## hcp Pd, (0001) face, 9.3 Å film
PET-OMAD-S (machine-learned potential) results
surface energy: 1.46 J/m2
expt.: Pd (fcc, Fm-3m): mean surface energy = 2.1 J/m²

## CdHg4Se4Te (Imm2), (010) face, 9.0 Å film
PBE results
surface energy: 0.13 J/m2

## ordered Sc0.5In0.5N (R-3m), (11-20) face, 6.5 Å film
PET-OMat-S (machine-learned potential) results
surface energy: 1.80 J/m2

## ZrMoN2 (P-6m2), (11-20) face, 4.5 Å film
PBEsol results
surface energy: 1.89 J/m2

## GaAlNP (P3m1), (11-20) face, 7.1 Å film
SevenNet-0 (machine-learned potential) results
surface energy: 0.43 J/m2

## SrSbBr (Fdd2), (100) face, 3.7 Å film
SevenNet-0 (machine-learned potential) results
remark: doubtful: the cells may differ in a second way, such as a distortion that only some of them made, so their differences needn't come from the stated change
surface energy: -0.15 J/m2

## SnGeSeTe (R3m), (11-20) face, 6.4 Å film
MACE-MPA-0 (machine-learned potential) results
surface energy: 0.34 J/m2

## Ag3PS4 (Pmn2_1), (100) face, 11.3 Å film
PET-OMAD-S+D3(BJ) (machine-learned potential) results
surface energy: 0.68 J/m2

## Au2Cu2InSn (I4mm), (100) face, 4.0 Å film
PBE results
remark: doubtful: it includes the strain energy of another functional's geometry
surface energy: 0.76 J/m2

## MgBe3O4 (Cm), (010) surface, 7.1 Å film
PBE results
surface energy: 0.82 J/m2

## B3 MgO, (110) face, 6.4 Å film
PET-OMAD-S (machine-learned potential) results
surface energy: 1.44 J/m2
expt.: MgO (Fm-3m): surface energy = 1.2 J/m² (experimental)

## TaW (Pm-3m), (110) face, 11.5 Å film
PET-OMat-S (machine-learned potential) results
surface energy: 2.79 J/m2

## HfPtSi (Pnma), (001) surface, 11.2 Å film
PBEsol results
surface energy: 2.63 J/m2

## TiO2 (Pnma), (001) face, 18.0 Å film
optB86b-vdW results
remark: doubtful: it includes the strain energy of another functional's geometry
surface energy: 0.84 J/m2
expt.: TiO2 (rutile, P42/mnm): mean surface energy = 2.2 J/m² (calorimetry)

## NaHg (Cmcm), (001) surface, 10.7 Å film
LDA results
remark: doubtful: it includes the strain energy of another functional's geometry
surface energy: 0.38 J/m2

## B2 AuZn (Pm-3m), (110) face, 11.2 Å film
r2SCAN results
remark: doubtful: it includes the strain energy of another functional's geometry
surface energy: 0.94 J/m2

## HfWFe2 (P4/mmm), (110) face, 4.2 Å film
PBEsol results
remark: doubtful
surface energy: 2.30 J/m2

## Ba2PdO3 (Immm), (010) surface, 4.1 Å film
PBE results
surface energy: 0.64 J/m2

## Ag2In3 (P-3m1), (10-10) face, 12.4 Å film
PET-OMat-S (machine-learned potential) results
surface energy: 0.53 J/m2

## NbO2 (C2/m), (100) face, 12.4 Å film
LDA results
remark: doubtful: it includes the strain energy of another functional's geometry
surface energy: 1.72 J/m2

## HfTiO4 (C2/m), (100) surface, 5.0 Å film
PET-OMAD-S (machine-learned potential) results
surface energy: 1.10 J/m2

## Ta2N (P-31m), (10-10) face, 4.6 Å film
CHGNet 0.3.0 (machine-learned potential) results
surface energy: 1.73 J/m2

## bcc Fe, (110) face, 8.0 Å film
PBE results
surface energy: 2.43 J/m2
expt.: Fe (Im-3m): mean surface energy = 2 J/m² (rounded value)

## HfTiN (Cmmm), (010) face, 14.9 Å film
PBEsol results
surface energy: 2.86 J/m2

## hcp La (P63/mmc), (0001) surface, 14.9 Å film
r2SCAN results
surface energy: 0.80 J/m2

## BiP (R3m), (11-20) face, 6.1 Å film
PW91 results
remark: doubtful: it includes the strain energy of another functional's geometry
surface energy: 0.51 J/m2

## ordered Hf0.5Zr0.5N (P4/mmm), (110) face, 6.8 Å film
PBEsol results
surface energy: 1.63 J/m2

## CrCo2Si Heusler alloy, (110) face, 3.9 Å film
optB88-vdW results
remark: doubtful: it includes the strain energy of another functional's geometry
surface energy: 2.33 J/m2

## ordered ZnSe0.4Te0.6 (R3m), (11-20) face, 6.4 Å film
PBE results
surface energy: 0.26 J/m2

## Ta2VC3 (Immm), (001) face, 9.2 Å film
PBEsol results
surface energy: 3.81 J/m2

## hcp Pb (P6_3/mmc), (10-10) face, 9.0 Å film
MEAM (force field) results
remark: doubtful
surface energy: 0.33 J/m2
expt.: Pb (Fm-3m): mean surface energy = 0.56 J/m² (generally measured just below melting point)

## AgInTe2 (I-42d), (110) face, 9.0 Å film
PET-MAD-S 1.6 (machine-learned potential) results
surface energy: 0.29 J/m2